First-principles data

* LiCuMnCl$_{4}$ (Imma): r²SCAN+U energy offset ΔE to the next same-spin valence band 0.00 eV
* CaIn$_{6}$Ga$_{2}$ (C2/m): r²SCAN electric field gradient V$_{zz}$ at Ca 1.31 ×10²¹ V/m², quadrupole asymmetry parameter for calcium 0.10, magnitude of e²qQ/h at the Ca site 1.30 MHz, Ca NQR frequency ν$_{NQR}$ (highest line) 0.278 MHz, electric field gradient V$_{zz}$ at Ga 4.37 ×10²¹ V/m², quadrupole asymmetry parameter for gallium 0.04
* C12H12ClNO2S3 (P-1): r²SCAN+rVV10 average electron effective mass 4.20 m₀
* C10H10AuN2O2S8 (P21/c): r²SCAN+rVV10 mean Bader atomic volume of nitrogen 10.1 Å^3, mean Bader atomic volume of hydrogen 5.0 Å^3, mean Bader atomic volume of gold 21.8 Å^3, mean Bader atomic volume of carbon 8.4 Å^3, mean Bader atomic volume of oxygen 15.5 Å^3, mean Bader atomic volume of sulfur 25.9 Å^3
* TlEuMo2O8 (Pbcn, No. 60): r²SCAN elastic stiffness constant C$_{11}$ 95.8 GPa, elastic stiffness constant C$_{12}$ 24.6 GPa, elastic stiffness constant C$_{13}$ 33.2 GPa, elastic stiffness constant C$_{22}$ 36.5 GPa, elastic stiffness constant C$_{23}$ 26.3 GPa, elastic stiffness constant C$_{33}$ 72.3 GPa
* ordered LaTe$_{0.8}$S$_{0.2}$ (I4/mmm): r²SCAN+rVV10 interband imaginary permittivity ε″ at 0.5 eV 37, interband imaginary permittivity ε″ at 0.75 eV 26, interband imaginary permittivity ε″ at 1 eV 9.0, interband imaginary permittivity ε″ at 1.25 eV 4.9, interband imaginary permittivity ε″ at 1.5 eV 3.5, interband imaginary permittivity ε″ at 2 eV 3.5
* C$_{16}$H$_{17}$NO$_{3}$S (P$\bar{1}$): r²SCAN+rVV10 shifted to the HSE06 gap direct-transition absorption onset at α = 1 × 10⁴ cm⁻¹ 3.86 eV, computed E$_{onset}$ − E$_{g}$ 0.01 eV, direct-transition absorption onset at α = 10 × 10⁴ cm⁻¹ 3.89 eV, absorption coefficient at 589 nm from direct transitions 0.00 per μm, ideal solar cell efficiency η (thickness L = 0.5 μm, direct absorption) 0.1 %
* MgZrGa (I4/mmm): r²SCAN E$_{form}$ -0.43 eV atom⁻¹